HSE06 run on trigonal Al₆As₂PSb₃ in #157, neutral As vacancy, 36-atom supercell (remark: doubtful: the step to a band edge, which was taken from another method's bands, may not hold here) finished: calculated HOMO-LUMO gap = 0.000 eV
GGA-PBE run on ilmenite-type MnSnO3 in R-3 finished: calculated HOMO-LUMO gap = 0.125 eV
HSE06 run on monoclinic InGaAlP₃ in #8, neutral P vacancy (next to 1 Al, 2 Ga and 1 In), biaxially strained by +1.6% in the (100) plane (ordered-cell indices), supercell of 36 atoms finished: calculated HOMO-LUMO gap = 0.000 eV
RPBE run on trigonal Sn₅SiGe₆ in #156, neutral Ge vacancy (site 4 of 6), 36-atom supercell finished: calculated HOMO-LUMO gap = 0.000 eV
PBE0 run on beta-SbO2 in C2/c, Ge substituting for Sb (4-fold site), 1 in 12 finished: calculated HOMO-LUMO gap = 2.721 eV, net magnetic moment of the simulation cell (spin only) = 1 Bohr magnetons, largest on-site spin moment = 0.141 Bohr magnetons
r2SCAN0 run on trigonal ordered Zr₀.₅Ti₀.₅S₂ in #164, P substitutional on S (next to 3 Zr), 1-in-16 replacement (remark: doubtful: the step to a band edge, which was taken from another method's bands, may not hold here) finished: calculated HOMO-LUMO gap = 0.000 eV
LDA run on trigonal WMoS₂Te₂ in #156, neutral Mo on the Te site (next to 3 Mo), 24-atom supercell finished: calculated HOMO-LUMO gap = 0.000 eV
PBE+D3(BJ) run on InGa3Te2S2 in P3m1, neutral Te vacancy (site 2 of 2), 32-atom cell finished: calculated HOMO-LUMO gap = 0.182 eV, calculated largest energy gap near the Fermi level = 0.228 eV
GGA-PBEsol run on MgAgAs-type LuNiSb, Cu substitutional on Ni, 1-in-8 replacement finished: calculated HOMO-LUMO gap = 0.000 eV
LDA run on trigonal Ge₂SbAsTe₅ in #156, neutral Te vacancy (next to 3 Sb), 36-atom supercell finished: calculated HOMO-LUMO gap = 0.000 eV
GGA-PBEsol run on monoclinic InGa₂P₃ in #8, Sn substitutional on P (next to 3 Ga and 1 In), -3.6% equibiaxial strain in (112̄0) ∥ cubic {110}, replacing 1 in every 12 finished: calculated HOMO-LUMO gap = 0.000 eV
GGA-PBEsol run on In2GaN3 in Cm finished: calculated HOMO-LUMO gap = 0.145 eV
LDA run on trigonal Mo₄S₆SeTe in #156, neutral Se interstitial, 36-atom supercell finished: calculated HOMO-LUMO gap = 0.000 eV
GGA-PBE run on monoclinic ordered Sn₀.₂Ge₀.₈ in #8, P substitutional on Sn (site 1 of 2), 1-in-6 replacement finished: calculated HOMO-LUMO gap = 0.000 eV
HSE06@PBE run on rhombohedral Zr₃Si₃N₈ in #146, neutral F at an interstitial site, 28-atom supercell finished: calculated HOMO-LUMO gap = 2.099 eV, net magnetic moment of the simulation cell (spin only) = 1 Bohr magnetons, largest on-site spin moment = 0.198 Bohr magnetons
rSCAN run on In3Ga2P3Sb2 in Cm, neutral Ga-on-In antisite (next to 4 Sb), 30-atom cell finished: calculated HOMO-LUMO gap = 0.100 eV